ordered Al0.125Ga0.875As0.5Sb0.5 (space group Pm) | r2SCAN meta-GGA | formation enthalpy: -0.32 eV per atom
Cd2AsCl (space group P3m1), (11-20) surface, 4.5 Å film | HSE06 hybrid DFT | theoretical minimum vertical band gap: 2.805 eV
zinc-blende aluminum nitride, (110)-oriented surface, film thickness 7.8 Å | DFT (PBE) | ionization energy: 5.46 eV [observed: AlN (P63mc): ionisation energy 9.5 eV (air-exposed epitaxial film, unchanged after sputter and anneal, synchrotron ARUPS)]
MoVSeTe3 (space group P3m1), Sb substituting for Te (site 1 of 3), 1 in 12 | r2SCAN+D3(BJ) | energy of substitution: 1.26 eV
Mo2SBr2 (space group Cmcm), Te substitutional on Br (Te_Br) (2-fold site), substituted fraction x = 1/12 | DFT-LDA (remark: doubtful: the moment doesn't fit the electron count, so bands are partly filled on this k-mesh) | net spin magnetization integrated over the cell: 0.822 μB | largest single-site spin moment (m_max): 0.559 μB
TiMo2 (space group Fmmm), (010)-oriented surface, film thickness 11.4 Å | r2SCAN+rVV10 | workfunction: 4.65 eV
PtNi3, (111) film, about 8 Å thick, with Mn for the outermost Pt | DFT (PBE) | workfunction: 4.91 eV
Pt3GeSi (space group Cmcm), Sb substitutional on Ge (Sb_Ge), substituted fraction x = 1/6 | DFT (PBE) | a-axis length: 3.301 Å | unit-cell parameter b: 12.47 Å | unit-cell edge length c: 7.832 Å | mean dopant-site bond length (CN = 7): 2.696 Å | per-atom volume change ΔV/V_0: 1.697 %
YAlGaN3 (space group Cc) | DFT (PBEsol) | mean nearest-neighbour (NN) distance of aluminum for a coordination number of 4: 1.892 Å | mean nearest-neighbour (NN) distance of gallium for a coordination number of 4: 1.954 Å
TaMo, slab cut parallel to the (010) plane, ~9 Å slab cut parallel to the {110} planes of the cubic parent structure | DFT-LDA | theoretical bandgap: 0.00 eV
PdNiSi4 (space group R-3m), (11-20)-oriented surface, film thickness 3.9 Å | DFT (PBEsol) | specific surface energy: 1.23 J/m2
ordered K0.4Na0.6Cl (space group I4/mmm) | DFT (PBEsol) | incompressibility: 21 GPa
Sn5SiGe6 (space group P31m), neutral Sn monovacancy (V_Sn) (site 1 of 2), periodic cell with 36 atoms | revTPSS | theoretical E_LUMO − E_HOMO: 0.000 eV
D019 Fe3Ga (space group P63/mmc), (0001)-oriented surface, film thickness 4.1 Å | r2SCAN meta-GGA | net magnetization: 1.99 μ_B/atom
Hf2TiC3 (space group P-3m1), (10-10)-oriented surface, film thickness 8.3 Å | DFT (PBEsol) | specific surface energy: 4.18 J/m2
IrAl3 (space group Pm-3m) | DFT (PBE) (remark: doubtful: it includes the strain energy of another functional's geometry) | formation enthalpy: -0.47 eV per atom
W2MoGeSi5 (space group Fmm2), (010)-oriented surface, film thickness 20.4 Å | DFT-LDA | workfunction: 4.57 eV
ordered Ba0.5Sr0.5TaO3 (space group P4/mmm), F substitutional on O (F_O) (site 1 of 3), substituted fraction x = 1/24 | r2SCAN+D3(BJ) | electronic density of states near the Fermi level (within about 0.4 eV): 0.260 states/eV per atom
diplatinum silicide (space group I4/mmm), (100)-oriented surface, film thickness 7.9 Å | WC | workfunction: 5.22 eV [observed: Pt2Si (I4/mmm): work function 5.6 eV]
lanthanum aluminate (space group I4/mcm), (100)-oriented surface, film thickness 5.4 Å | DFT-LDA (remark: doubtful: it includes the strain energy of another functional's geometry) | specific surface energy: 1.48 J/m2
trigonal Te (space group P3121), (0001) surface, 4.0 Å film | r2SCAN meta-GGA | workfunction: 4.26 eV [observed: Te (P3121): work function 4.65 eV (photoelectric)]
rock-salt aluminum arsenide, (001)-oriented surface, film thickness 7.9 Å | DFT (PBEsol) | specific surface energy: 0.62 J/m2
TiMo3N2 (space group Imm2) | DFT (PBEsol) | electronic density of states near the Fermi level (within about 0.2 eV): 0.395 states/eV per atom
cubic Laves phase HfZn2, neutral Zn monovacancy (V_Zn), periodic cell with 24 atoms | DFT (PBEsol) (remark: doubtful: the average over energy may be far from the value at the Fermi level itself, and can even change the other way) | electronic density of states near the Fermi level (within about 0.4 eV): 0.959 states/eV per atom
ordered CoAl0.25Ga0.75 (space group Im-3m) | PET-OMat-S (machine-learned potential) | polycrystalline shear wave velocity: 2.865 km/s | elastic Debye temperature θ_D: 419.1 K
HfSnS2Se2 (space group P2/m), two-dimensional (2D) nanosheet, 2 monolayers | PBE+D3(BJ) | mean NN distance: 2.599 Å | distance between the outermost atomic planes: 9.330 Å | mean interlayer spacing ⟨d⟩: 6.042 Å
InGaNAs (space group R3m) | PW91 | electronic density of states near the Fermi level (within about 0.2 eV): 0.095 states/eV per atom
hcp aluminum | DFT (PBE) | electronic density of states near the Fermi level (within about 0.2 eV): 0.410 states/eV per atom | average Fermi velocity: 14.99 10⁵ m/s
Mg2Cd2Se3Te (space group P3m1), (11-20) surface, 11.0 Å film | RPBE (remark: doubtful: it includes the strain energy of another functional's geometry) | specific surface energy: 0.23 J/m2
AgCuAl2 (space group P4mm), (110)-oriented surface, film thickness 4.0 Å | DFT-LDA | mean NN distance: 2.566 Å | vertical distance between the film's topmost and bottommost nuclei: 2.117 Å | minimum distance between any two atoms: 2.448 Å
zinc-blende BeS (space group F-43m) | DFT (PBEsol) | a-axis length: 4.841 Å | density: 2.405 g/cm³ | mean NN distance: 2.096 Å | mean nearest-neighbour (NN) distance of sulfur for a coordination number of 4: 2.096 Å [observed: a = 4.865 Å (sphalerite, 298 K), density 2.37 g/cm³ (cubic, theoretical density)]
ordered PbS0.5Se0.5 (space group R-3m), (11-20)-oriented surface, film thickness 8.6 Å | r2SCAN meta-GGA | CBM depth below vacuum: 3.33 eV